First-principles data

Crystal  Space group  Case  Functional  Remark  Result
LiNOTi  Pmmn  neutral point defect V_{N}, supercell size: 32 atoms, reference: pure elements  hybrid DFT (HSE06)  doubtful: it includes the strain energy of another functional's geometry  E_f 2.94 eV
AuPd2  I4/mmm  neutral point defect Au_{Pd}, 27-atom supercell, Pd-rich conditions  DFT (LDA)  doubtful: it includes the strain energy of another functional's geometry  E_f -0.19 eV
AgPdZr  P6_3/mmc  neutral point defect Pd_{Zr}, 36-atom simulation cell  DFT (r2SCAN)  doubtful: the cell's symmetry or starting geometry may have kept it from a lower structure  mean radial displacement of the defect's first coordination shell (positive outward) -0.028 Å; maximum atomic displacement in the host lattice 0.045 Å
Y5Ag  P4/mmm  -  HISS  -  DOS within ~0.2 eV of EF 1.225 states/eV per atom
C2Hf4N3Ti  Immm  point defect Cl_{C}, 1 out of 6  DFT-PBEsol  -  DOS within ~0.4 eV of EF 0.330 states/eV per atom
chalcopyrite AgAlSe2  I-42d  Ge substituting for Se, 1 in 16  DFT (r2SCAN)  -  substitution energy E_sub 3.10 eV
(10-10)-oriented MgNi2Si2Y surface  P-3m1  7.0-Å-thick slab  vdW-DF-cx  doubtful: it includes the strain energy of another functional's geometry  surface energy γ 2.36 J m-2
(11-20)-oriented Sc2SeSi surface  R-3m  5.7-Å-thick slab  r2SCAN+SOC  -  DOS within ~0.2 eV of EF 0.766 states/eV per atom